{"formula": "Sn solute at the Σ9(221)[1-10] STGB in fcc Au", "case": "areal solute density 1/0.77 nm⁻²", "xc": "r²SCAN", "remark": "not checked against measurements", "energy change on moving the solute from a substitutional site in bulk Au to its most stable site on either fracture surface [eV]": -1.00}